Compound, Symmetry, Case, Functional, Remark, Result
MgHgSe₂ (magnesium mercury selenide), "P-4m2, #115", +1.2% biaxial strain in the (001) plane, DFT-PBEsol, -, lowest zone-center optical phonon frequency (negative if imaginary) 38.34 1/cm; mean phonon thermal conductivity κph at a temperature of 300 K 2.040 W/mK; phonon thermal conductivity perpendicular to the c-axis at 300 K 2.265 W/mK; c-axis κ_lat at 300 K 1.589 W/mK; directionally averaged lattice thermal conductivity at 300 K without isotope scattering 2.060 W/mK
CaGeIn₄O₈, "R3m, #160", -, SevenNet-0 (machine-learned potential), -, c44 19.56 GPa; Poisson's ratio (Hill) 0.370; polycrystalline longitudinal elastic wave velocity vl 4.717 km s⁻¹; polycrystalline shear wave velocity 2.143 km s⁻¹; θD from elastic constants 294.6 K
Cd2MnS3, P63mc, +1% biaxial strain in the (11-20) plane, PET-OMat-S (machine-learned potential), not the ground state, E_strained − E_unstrained 1.174 meV/atom; average of the two in-plane principal stresses (tension taken as positive) 0.774 GPa
Ba2SeH2, P-3m1, at 8 GPa, HISS, -, calculated Eg 3.12 eV
Hf₂ZrTiS₄Se₄, "P1, #1", -, SCAN+rVV10, -, cell volume per atom 23.1 Å³/atom
MnRhTe (manganese rhodium telluride), "F-43m, #216", -, RPA@PBEsol, doubtful: it includes the strain energy of another functional's geometry, ΔEf -0.36 eV atom⁻¹
YNiHgSi₂ (yttrium nickel mercury silicide), "I-4m2, #119", -, DFT-HSE06, -, cell volume per atom 17.2 Å³/atom
Na₄Cu₂PSb, "Amm2, #38", -, MS1, doubtful: it includes the strain energy of another functional's geometry, ΔEf -0.34 eV atom⁻¹
Na₃BiSe₄ (sodium bismuth selenide), "Cmmm, #65", -, PET-OMAD-S (machine-learned potential), without LO-TO splitting, highest Γ-point phonon frequency 199 1/cm
InGa₃N₄ (indium gallium nitride), "Amm2, #38", -, PET-OMAD-S (machine-learned potential), -, cell volume per atom 12.4 Å³/atom
double perovskite Ba₂ScTaO₆, -, -, HSE06+BSE, -, binding energy of the first direct exciton 0.567 eV; n(589 nm) with excitonic effects 2.180
SrCaHf₂O₆ (strontium calcium hafnium oxide), "Imm2, #44", -, G0W0+BSE, -, n(589 nm) with excitonic effects 2.107
BeHgGe2As4, I-42m, -, DFT-r2SCAN, -, lowest zone-center optical phonon frequency (negative if imaginary) 52.32 1/cm
GeSi5C2, R3m, -, optPBE-vdW, -, calculated Eg 0.00 eV
Sb₂S₂Se, "R-3m, #166", -, r2SCAN+D3(BJ), -, lowest zone-center optical phonon frequency (negative if imaginary) 54.04 1/cm
PdIn₂SnBi intermetallic, "P3m1, #156", -, revTPSS, -, DOS within ~0.2 eV of EF 0.457 states/eV per atom
Rh2CuGe, Fm-3m, -, DFT-PBEsol, -, lowest zone-center optical phonon frequency (negative if imaginary) 175.6 1/cm
Mg₃RuNi₂In₃ intermetallic, "P-62m, #189", -, DFT-r2SCAN, -, ΔEf -0.04 eV atom⁻¹
Mg2AsP7, P1, -1% biaxial strain in the (001) plane, DFT-r2SCAN, without LO-TO splitting, highest Γ-point phonon frequency 484 1/cm
TiMo2TaSi4, Pmm2, -, MS1, -, cell volume per atom 14.8 Å³/atom
MgYSc2O, P4/mmm, -, DFT-PBEsol, -, "lowest zone-center optical phonon frequency (negative if imaginary) 155.2 1/cm; ρab (phonon-limited, 300 K) 33.60 μΩ·cm; c-axis electron-phonon resistivity at 300 K 32.27 μΩ·cm; electron-phonon coupling constant λ 0.259; electron MFP at 300 K 6.620 nm"
CsLiMgO₂ (cesium lithium magnesium oxide), "C2/m, #12", -, evGW@r2SCAN, -, calculated Eg 6.24 eV
Cd2ZnSe2Te, P3m1, -, DFT-PBEsol, -, c13 34.74 GPa; c33 87.66 GPa; c44 15.36 GPa; Poisson's ratio (Hill) 0.344; polycrystalline longitudinal elastic wave velocity vl 3.664 km s⁻¹; polycrystalline shear wave velocity 1.788 km s⁻¹
In₂GaAl₃As₄Sb₂, "Cm, #8", -, DFT-HSE06, -, calculated Eg 0.40 eV
In₃Ga₃As₂Bi₄, "Pmm2, #25", -, DFT-r2SCAN, -, ΔEf -0.12 eV atom⁻¹
CdInGaSe2Te2, C2, -, MACE-MPA-0 (machine-learned potential), -, ΔEf -0.51 eV atom⁻¹
TiSi₅Mo₂Ru₄, "I4/mmm, #139", -, HISS, -, calculated Eg 0.00 eV
Mg₄RhPd₂Au intermetallic, "R-3m, #166", -1% uniaxial strain along [0001], DFT-r2SCAN, -, lowest zone-center optical phonon frequency (negative if imaginary) 78.74 1/cm
Mg₅Zn intermetallic, "P-62m, #189", -, LAK, -, cell volume per atom 20.7 Å³/atom
Ni₂CuAl intermetallic, "P4/mmm, #123", -, DFT-HSE06, -, θD from elastic constants 476.5 K
CaCoRuGe₂ (calcium cobalt ruthenium germanide), "I-4m2, #119", -, DFT-r2SCAN, -, DOS within ~0.2 eV of EF 0.548 states/eV per atom
Ba₂TaSnO₆ (barium tantalum tin oxide), "Fm-3m, #225", -, DFT-HSE06, -, Poisson's ratio (Hill) 0.292; polycrystalline longitudinal elastic wave velocity vl 5.615 km s⁻¹; polycrystalline shear wave velocity 3.045 km s⁻¹; θD from elastic constants 411.0 K